a free-standing (0001) film of 10 cation layers cut from wurtzite (P63mc) ZnO (2×2 cell, with 2 × (OH⁻ added on the positive face and H⁺ added on the negative face) per 36 Å² cell) was studied in r2SCAN+rVV10 (remark: not checked against measurements), where its cation layer 7 effective coordination number (layers numbered from the +P face) equals 4.0, its cation layer 8 effective coordination number (layers numbered from the +P face) equals 4.0, its cation layer 9 effective coordination number (layers numbered from the +P face) equals 4.0 and its cation layer 10 effective coordination number (layers numbered from the +P face) equals 3.8.
Within RPBE on rescaled r2SCAN geometries, a free-standing [110] nanowire (d = 2 nm) of tetragonal MoSi2 (moly disilicide) (I4/mmm, no. 139) (106 atoms per repeat, as Mo36Si70) (remark: functionals differ widely on its moments; its moments gain little, and may vanish with more k-points) is found to have a maximum magnetic moment per atomic site of 0.15 μ_B, a minimum atomic magnetic moment m_min (negative when opposite to the largest moment) of -0.01 μ_B and a net total of the atom-resolved magnetic moments (106-atom cell) of 0.54 μ_B.
P in an interstitial position in magnesium aluminium oxide spinel (Fd-3m, no. 227) was studied in HSE06 (remark: a lower state may be missing; the guest may have taken a host atom's site; not converged with the cell's size; the host's gap may be too narrow; this method missed its lab check), where its (−1/−3) transition level above the valence band equals 5.61 eV and its (−1/−3) transition level below the conduction band equals 1.58 eV.
Within rev-vdW-DF2, the band of the Si-As stretch of AsH2 bonded to Si (mixed with the motion of the slab's own bonds; one mode per cell) at the reacting site after the step AsH3(g) → AsH2* + H* (at the two atoms of one dimer (bare Si and bare Sn)) on clean Si(001)-2×1 (2.4 nm² cell) (remark: the product may have lower forms) is found to have an avg. bond length (stretching bonds) of 2.401 angstrom.